First-principles data

- non-crystalline In–Ga–Zn oxide with [In]:[Ga]:[Zn] = 1:3:2, defect-free quenched configuration #2: r2SCAN ΔSCF (remark: such values missed their lab check; a learned potential made the glass) shift in mean XPS binding energy difference (O 1s − In 3d), referenced to crystalline In2O3 0.26 eV, Δ[EB(O 1s) − EB(Ga 2p)] (mean binding energies, relative to crystalline β-Ga2O3) -0.17 eV, shift in mean XPS binding energy difference (O 1s − Zn 2p), referenced to crystalline ZnO -0.31 eV